Formula  System  Method  Remark  E$_{TS}$(covered) − E$_{TS}$(clean), both relative to the gas phase [eV]
reaction NiCp2* → Ni(Cp)* + (Cp)* on Ni/Si-terminated NiSi(111) precovered with 1.3 (Cp) per nm²  1.54 nm² cell  RPBE//rev-vdW-DF2  the saddle is mainly another motion than the bond's breaking; the clean surface's value is doubtful  0.01
the reaction Mo(CH2CHCHCH2)3* → Mo(CH2CHCHCH2)2(CH2CHCCH2)* + H* on Mo(110) precovered with 9.1 NH per nm²  1.75 nm² cell  r²SCAN+rVV10//rev-vdW-DF2  the same calculation in rev-vdW-DF2 missed its lab check on clean surfaces' barriers; the layer has a lower arrangement that the search missed; it binds differently on the clean surface  5.18
surface reaction (CH3)2NNH2(ads) → N(CH3)2(ads) + NH2(ads) on NH-covered Rh(111) (7.9 NH per nm²)  1.01 nm² surface supercell  RPBE//rev-vdW-DF2  the layer rearranges into a higher form than its reference, and a lower one may exist; it binds differently on the clean surface  2.49
the reaction CH3CH(CH3)OH* → CH3CH(CH2)OH* + H* on Ru(0001) precovered with 1.3 PhEt per nm²  1.59 nm² cell, PhEt: ethylbenzene  RPBE//rev-vdW-DF2  the clean surface's cell may differ in width  0.30
reaction Si$_{3}$H$_{8}$* → SiH$_{3}$SiH$_{2}$* + SiH$_{3}$* on Si-terminated TaSi$_{2}$(10$\bar{1}$2) precovered with 7.9 CH$_{3}$O per nm²  1.53 nm² cell  optB88-vdW//rev-vdW-DF2  the same calculation in rev-vdW-DF2 missed its lab check on clean surfaces' barriers; the layer has a lower arrangement that the search missed; the surface itself rearranges; counts from the reactant's rearranged layer; the top may be too high, as its layer is in a higher form than the reactant's; the search may have missed a lower arrangement of the layer; may include a further rebuilding of the surface; getting through the layer probably has a higher barrier; only an estimate, as no saddle converged; it binds differently on the clean surface; the clean surface's value is doubtful  2.15
cleavage of SiH$_{2}$I$_{2}$* into SiHI$_{2}$* and H* on CoSi(100) with Co/Si termination and 1.9 preadsorbed EtCp per nm²  1.56 nm² cell  r²SCAN+rVV10//rev-vdW-DF2  the same calculation in rev-vdW-DF2 missed its lab check on clean surfaces' barriers; the slab's lower magnetic state isn't used; the clean surface's cell may differ in width; the clean surface's value is doubtful  -0.31
elementary step Si$_{2}$H$_{6}$* → SiH$_{3}$SiH$_{2}$* + H* on the Si termination of Mo$_{3}$Si(110) at 7.4 nm⁻² Br precoverage  1.35 nm² cell  rev-vdW-DF2  this method missed its lab check on clean surfaces' barriers; the layer rearranges into a higher form than its reference, and a lower one may exist; it binds differently on the clean surface  1.99
the reaction HBr* → Br* + H* on Al-terminated Al3Ta(110) precovered with 7.2 Br per nm²  1.4 nm² cell  optB88-vdW//rev-vdW-DF2  the same calculation in rev-vdW-DF2 missed its lab check on clean surfaces' barriers; the layer has a lower arrangement that the search missed; the surface itself rearranges; may include a further rebuilding of the surface; the saddle is mainly another motion than the bond's breaking  0.29
step CH$_{3}$CH$_{2}$OH* + Cl* → CH$_{3}$CH$_{2}$O* + HCl* on Ir(111) with a preadsorbed Cl coverage of 7.8 nm⁻²  1.03 nm² cell  rev-vdW-DF2  this method missed its lab check on clean surfaces' barriers; the barrier may be too high, as the path starts above the reactants' lowest state; the layer rearranges into a higher form than its reference, and a lower one may exist; the search may have missed a lower arrangement of the layer; it binds differently on the clean surface  1.03
fragmentation of surface-bound RhCl(CO)$_{2}$ into surface-bound RhCl(CO) and CO on RhAl(110) with Al/Rh termination and a pre-existing Rh adlayer of 15.8 atoms nm⁻²  1.01 nm² cell  r²SCAN+rVV10//rev-vdW-DF2  the same calculation in rev-vdW-DF2 missed its lab check on clean surfaces' barriers; the surface itself rearranges; the clean surface's value is doubtful  -0.83
the reaction Ni(CH2CHCH2)(Cp)* → Ni(CH2CHCH2)* + (Cp)* on Ni-terminated δ-Ni2Si(100) (axes b < a < c) precovered with 2.9 N(CH3)2 per nm²  1.05 nm² cell  r²SCAN+rVV10//rev-vdW-DF2  the same calculation in rev-vdW-DF2 missed its lab check on clean surfaces' barriers; the barrier may be too high, as the path starts above the reactants' lowest state; the layer rearranges into a higher form than its reference, and a lower one may exist; it binds differently on the clean surface  2.72
the reaction Cu(hfac)(cod)* → Cu(cyclo[CH2CH2CHCHCH2CHCHCH])(hfac)* + H* on Al-terminated θ-CuAl2(001) precovered with 3.8 CH3 per nm²  1.83 nm² cell, cod: 1,5-cyclooctadiene, hfac: hexafluoroacetylacetonate  RPBE//rev-vdW-DF2  the surface itself rearranges; the search may have missed a lower arrangement of the layer; the clean surface's value is doubtful  1.20
reaction Sc(Me-amd)Cp2* → ScCp2* + Me-amd* on Al/Sc-terminated Al3Sc(111) precovered with 6.9 CH3 per nm²  2.03 nm² cell, Me-amd: N,N'-dimethylacetamidinate  r²SCAN+rVV10//rev-vdW-DF2  the same calculation in rev-vdW-DF2 missed its lab check on clean surfaces' barriers; the layer rearranges into a higher form than its reference, and a lower one may exist; DFT didn't follow the whole path; it binds differently on the clean surface; the clean surface's value is doubtful  3.03
reaction Pt(CH3)2(CO)2* + H* → Pt(CH3)(CO)2* + CH4* on Si-terminated PtSi(011) (axes b < a < c) precovered with 2.5 H per nm²  1.58 nm² cell  rev-vdW-DF2  this method missed its lab check on clean surfaces' barriers  0.04
AlH(CH$_{3}$)$_{2}$* ⟶ AlH(CH$_{3}$)* + CH$_{3}$* on Al/Ni-terminated NiAl(110) with a Cp areal density of 3.7 per nm²  1.64 nm² cell  r²SCAN+rVV10//rev-vdW-DF2  the same calculation in rev-vdW-DF2 missed its lab check on clean surfaces' barriers; the barrier may be far too high, as the path may not begin at the reactant's lowest pose; the clean surface's cell may differ in width  0.65
reaction Si$_{3}$H$_{8}$* → SiH$_{3}$SiH$_{2}$* + SiH$_{3}$* on Si-terminated NbSi$_{2}$(10$\bar{1}$2) precovered with 7.8 CH$_{3}$O per nm²  1.53 nm² cell  rev-vdW-DF2  this method missed its lab check on clean surfaces' barriers; the surface itself rearranges; only an estimate, as no saddle converged; it binds differently on the clean surface; the clean surface's value is doubtful  3.80
SiCl$_{4}$* → SiCl$_{3}$* + Cl* on CsCl-type RuSi(110), Ru/Si termination, 6.2 CO per nm² precoverage  0.97 nm² cell  r²SCAN+rVV10//rev-vdW-DF2  the same calculation in rev-vdW-DF2 missed its lab check on clean surfaces' barriers; DFT didn't follow the whole path; the clean surface's value is doubtful  0.43
the reaction Ru(acac)2(CO)2* → Ru(acac)(CO)2* + acac* on Al-terminated RuAl(100) precovered with 1.9 acac per nm²  1.61 nm² cell, acac: acetylacetonate  r²SCAN+rVV10//rev-vdW-DF2  the same calculation in rev-vdW-DF2 missed its lab check on clean surfaces' barriers; the barrier may be far too high, as the path may not begin at the reactant's lowest pose; the clean surface was searched harder than the layer; it binds differently on the clean surface  0.89
the reaction Rh(CH2CHCH2)(CO)2* → Rh(CH2CHCH2)(CO)* + CO* on Si-terminated MnP-type RhSi(011) (axes b < a < c) precovered with 7.6 I per nm²  1.58 nm² cell  RPBE//rev-vdW-DF2  it binds differently on the clean surface; the clean surface's value is doubtful  2.15
elementary step TiF$_{4}$* → TiF$_{3}$* + F* on the Al termination of Al$_{3}$Ti(110) at 17.1 nm⁻² H precoverage  1.4 nm² cell  optB88-vdW//rev-vdW-DF2  the same calculation in rev-vdW-DF2 missed its lab check on clean surfaces' barriers; the layer rearranges into a higher form than its reference, and a lower one may exist; the search may have missed a lower arrangement of the layer; it binds differently on the clean surface  0.75